First-principles data

vacuum-separated HfO2 (110) slab containing 8 cation layers and constructed from the monoclinic structure (space group P21/c), relaxed in-plane lattice parameters, as-cut surface areas, clean surfaces by r²SCAN+rVV10 (remark: this method missed its lab check) -> deviation of the cation interplanar spacing d_1,2 from its bulk value (planes indexed from the surface, averaged over the two film surfaces) -17.3 %, deviation of the cation interplanar spacing d_2,3 from its bulk value (planes indexed from the surface, averaged over the two film surfaces) 7.2 %, deviation of the cation interplanar spacing d_3,4 from its bulk value (planes indexed from the surface, averaged over the two film surfaces) -5.0 %, deviation of the cation interplanar spacing d_4,5 from its bulk value (planes indexed from the surface, averaged over the two film surfaces) 2.8 %
vacuum-separated ZrO2 (110) slab containing 8 cation layers and constructed from the monoclinic structure (space group P21/c), after adsorption of 1 HF per 39 Å² on each of the two surfaces by r²SCAN+rVV10 (remark: not checked against measurements) -> deviation of the cation interplanar spacing d_1,2 from its bulk value (planes indexed from the surface, averaged over the two film surfaces) -7.5 %, deviation of the cation interplanar spacing d_2,3 from its bulk value (planes indexed from the surface, averaged over the two film surfaces) 3.3 %, deviation of the cation interplanar spacing d_3,4 from its bulk value (planes indexed from the surface, averaged over the two film surfaces) -2.1 %, deviation of the cation interplanar spacing d_4,5 from its bulk value (planes indexed from the surface, averaged over the two film surfaces) 1.4 %
freestanding (001)-oriented Hf0.5Zr0.5O2 thin film 6 cation layers thick, cut from the ferroelectric orthorhombic Pca2_1 phase, alternating hafnium and zirconium planes, polar c axis, 1 H2O taken up for every 26 Å² of each face, faces designated by the polarization as cut by r²SCAN+rVV10 (remark: not checked against measurements; the film left that phase as it relaxed, and what it became depends on the search) -> relaxation of the metal-layer spacing d_1,2 compared with the bulk crystal (first layer on the positive side of the polarization) 4.1 %, relaxation of the metal-layer spacing d_2,3 compared with the bulk crystal (first layer on the positive side of the polarization) 4.7 %, relaxation of the metal-layer spacing d_3,4 compared with the bulk crystal (first layer on the positive side of the polarization) 3.9 %, relaxation of the metal-layer spacing d_4,5 compared with the bulk crystal (first layer on the positive side of the polarization) 4.7 %, relaxation of the metal-layer spacing d_5,6 compared with the bulk crystal (first layer on the positive side of the polarization) 4.6 %